{"formula": "Ge1 Mg1 P2", "sg": "#122", "xc": "DFT-r2SCAN", "n_o": 2.864, "n_c": 2.963}
{"formula": "Ba2LaAlS5", "sg": "Cmc21", "xc": "r²SCAN and r²SCAN+rVV10", "n_a": 2.256, "n_b": 2.201, "n_c": 2.168}
{"formula": "SeS", "sg": "C2", "xc": "DFT-r2SCAN", "n for E ∥ (θ = 82° from z, φ = 180° from x)": 2.241, "n_b": 2.322, "n for E ∥ (θ = 8° from z, φ = 0° from x)": 2.956}
{"formula": "Ga2 S1 Se2", "sg": "#9", "xc": "DFT-r2SCAN", "n for E ∥ (θ = 67° from z, φ = 0° from x)": 2.446, "n_b": 2.483, "n for E ∥ (θ = 23° from z, φ = 180° from x)": 2.546}
{"formula": "Mg1 S5 Sr2 Zr1", "sg": "#36", "xc": "DFT-r2SCAN", "n_a": 2.457, "n_b": 2.408, "n_c": 2.229}
{"formula": "Pb9TiO11", "sg": "P4", "xc": "r²SCAN and r²SCAN+rVV10", "n_o": 2.552, "n_c": 2.338}
{"formula": "Ga1 La1 Se2", "sg": "#8", "xc": "DFT-r2SCAN", "n for E ∥ (θ = 3° from z, φ = 0° from x)": 3.248, "n for E ∥ (θ = 87° from z, φ = 180° from x)": 3.342, "n_b": 3.586}
{"formula": "ordered MgTe₀.₇₅Se₀.₂₅", "sg": "#115", "xc": "DFT-r2SCAN", "n_o": 2.197, "n_c": 2.202}
{"formula": "ordered MgTe₀.₅Se₀.₅", "sg": "#8", "xc": "DFT-r2SCAN", "n for E ∥ (θ = 36° from z, φ = 180° from x)": 2.161, "n_b": 2.162, "n for E ∥ (θ = 54° from z, φ = 0° from x)": 2.163}
{"formula": "HgCd3Te4", "sg": "I-42m", "xc": "r²SCAN and r²SCAN+rVV10", "n_o": 2.952, "n_c": 2.947}
{"formula": "Cu1 S2 Sc1", "sg": "#156", "xc": "DFT-r2SCAN", "n_o": 3.055, "n_c": 3.056}
{"formula": "Be1 Te2 Zn1", "sg": "#31", "xc": "DFT-r2SCAN", "n_a": 2.681, "n_b": 2.715, "n_c": 2.703}